Computed values

CaLaRu₄P₄ (Cmmm, no. 65) by HSE -> v_L (polycrystal) 5.548 km/s, S-wave velocity of the polycrystalline material 3.452 km/s, elastic-constant Debye temperature T_D 445.4 K
CdSnZn₂Te₄ (C2/m, no. 12), +3% (010) biaxial strain, out-of-plane dimension fixed by GGA-PBEsol -> wavenumber of the lowest-lying optical phonon at the Brillouin zone centre (negative if imaginary) -33.88 cm^-1
Sc₂Cd (Cmcm, no. 63) by vdW-DF-cx -> volume 21.8 Å³/atom
Sn3S5Se (P31m), +1.5% biaxial strain in the (0001) plane by HSE06+D3(BJ) -> volume 22.6 Å³/atom
SrOs₂O₆ (P3̄1m, no. 162) by SevenNet-l3i5 (machine-learned potential) -> volume 14.4 Å³/atom
Au₆AgPd (Cmmm, no. 65) by HSE -> calculated band gap 0.00 eV
TiIn (P4/mmm, no. 123) by TM -> volume 18.6 Å³/atom
CaLaRu₂Sn₂ (P4mm, no. 99) by HSE12s -> bulk modulus 71 GPa